HSEsol run on NaZrNTe (P4/nmm) finished: formation energy = -1.33 eV/atom
r²SCAN+rVV10 run on monoclinic MgGa3Sb8O16N (P2) finished: formation energy = -1.57 eV/atom
r²SCAN run on hexagonal Hf4AsN4Te (P-6m2) finished: formation energy = -1.60 eV/atom
r²SCAN+U run on monoclinic Fe7PtZr8F48 (C2/m) finished: formation energy = -3.38 eV/atom
r²SCAN run on RuAsP (P212121) finished: formation energy = -0.55 eV/atom
r²SCAN+rVV10 run on Rb2Co3Ga13 (Amm2) finished: formation energy = -0.14 eV/atom
HSE06 run on tetragonal Zn3Al14O24 (I-4m2) finished: formation energy = -2.90 eV/atom
r²SCAN+rVV10 run on trigonal K7Sc15S18 (P-3) finished: formation energy = -1.88 eV/atom
LDA run on rhombohedral ZrTaC2 (R-3m) finished: formation energy = -0.86 eV/atom
r²SCAN run on hexagonal Pr7Hf3H3Se15 (P6_3/m) finished: formation energy = -1.72 eV/atom
r²SCAN+U run on monoclinic Ni2Mn5O12 (P2/m) finished: formation energy = -1.67 eV/atom
r²SCAN run on cubic Hf4Co7Si4 (P-43m) finished: formation energy = -0.58 eV/atom